First-principles data

According to HSE, interstitial oxygen complexed with nitrogen on a lattice site (O(i)–N(Si)) in Si has an Eb for Fermi level at the valence band maximum (positive means attraction) of 0.79 eV, an Eb for Fermi level in the middle of the gap (positive means attraction) of 0.95 eV, an Eb for Fermi level at the conduction band minimum (positive means attraction) of 0.91 eV and an Eb for neutral defects (positive means attraction) of 0.95 eV.

According to r²SCAN, a (001) slab of sodium lanthanum osmium oxide NaLa2OsO6 [P2_1/c] (outermost layer a half-occupied layer of La, subsurface O, from the bulk band edges) has an ionization energy of 2.75 eV.

At the HSE level, a (10-11) slab of B6As [R-3m] (outermost layer As, subsurface B, from the bulk band edges) shows an ionization energy of 7.02 eV.

At the r²SCAN level, a dilute Si dopant in CrB-type WB (remark: it replaces B) shows a solution energy at the solubility limit of 2.07 eV and a solute misfit volume of 7.6 Å³ per solute atom.

At the r²SCAN level, the (101) surface of MnP-type WP [Pnma] (ending in P over P and W) shows an electron work function of 4.72 eV.

According to r²SCAN, a (010) slab of copper silicide Cu3Si [Pmmn] (outermost layer 2 Cu, subsurface CuSi) has an electron work function of 4.51 eV.

At the r2SCAN+rVV10 level, a (100) slab of W2CrTe2Se4 [Pc] (outermost layer Te, subsurface Cr and, on the other side, outermost layer Se, subsurface W, Se and Se) shows an average surface formation energy of 0.19 J/m2, a cleavage energy of 23.4 meV/Å^2 and a directionally averaged mean tensile surface stress f of 0.0 N/m.

At the HSE level, the (100) surface of KSb4F13 [I-4] (ending in F over F, Sb and F, from the bulk band edges) shows an ionization energy of 8.70 eV.

At the HSE level, a native oxygen interstitial (O(i)) in K2GeI6O18 [R-3] shows a (2-/0) CTL above the VBM of 2.32 eV and a (2-/0) CTL below the CBM of 2.20 eV.

At the r2SCAN with HSE06 band edges level, O vacancy in Sr2MgTeO6 [C2/m] (site 8j at 0.02 0.26 0.28) (remark: further charges may be stable) shows a zero-phonon transition energy for electron capture by the q = +1 defect of 2.32 eV, a reorganisation energy λ for electron capture by a centre of charge +1 of 1.33 eV, an average vibrational quantum for electron capture by a centre of charge +1 of 61 meV, a S (Huang–Rhys, lower bound) for e⁻ capture at q = +1 of 21.8, a classical NMP barrier (e⁻ capture, initial charge state +1) of 0.19 eV and a PL band maximum ħω_max for radiative capture of a CBM electron in charge state +1 of 0.99 eV.

According to r²SCAN, a (001) slab of lanthanum chromium selenide LaCrSe3 [Pnma] (outermost layer Se, subsurface La, from the bulk band edges) has an EA of 4.16 eV.

According to r2SCAN+rVV10 with HSE06 band edges, a promethium atom occupying a calcium lattice site (Pm(Ca)) in calcium tin arsenide Ca5Sn2As6 [Pbam] (site 4g at 0.13 0.57 0, in the growth that favours it most) (remark: further charges may be stable) has an E_form (EF at midgap) of 0.68 eV.

According to r²SCAN, a (100) slab of titanium zinc nitride Ti3Zn3N [Fd-3m] (outermost layer 4 Ti, subsurface Ti and, on the other side, outermost layer Ti, subsurface 2 Zn) has an average surface formation energy of 2.15 J/m2 and a directionally averaged mean tensile surface stress f of 0.9 N/m.

At the r2SCAN+U level, a random alloy of Ta2V0.5Co0.5O6 [P42/mnm] shows a formation energy from the elements of -2.92 eV/atom.

According to r²SCAN, a hole trapped by its own lattice distortion in potassium sodium molybdenum oxide K5Na3Mo4O16 [P1] has an energy gain upon self-trapping of 0.97 eV, a height of the level above the top of the valence band of 3.53 eV and a lattice distortion energy of 2.56 eV.

According to r2SCAN+rVV10 with HSE06 band edges, O on Sb's site in GaAlSb2 [P-4m2] (remark: further charges may be stable) has a (1-/1+) CTL above the VBM of 0.51 eV and a (1-/1+) CTL below the CBM of 0.59 eV.